First-principles data

Task: estimate the DFT (r2SCAN) result for TaAl28 in I-43m.
Answer: G-modulus 19.5 GPa, modulus of elasticity in tension 54.7 GPa, Poisson's ratio ν 0.40, theoretical density 3.31 g/cm^3, modulus of hydrostatic compression 91.6 GPa and universal anisotropy index A^U 2.8

Q: What does DFT (r2SCAN) give for MnZrS₃ in P2₁/m?
A: The average Bader charge of Mn is 1.29 e, the average Bader charge of Zr is 2.14 e and the average Bader charge of S is -1.14 e.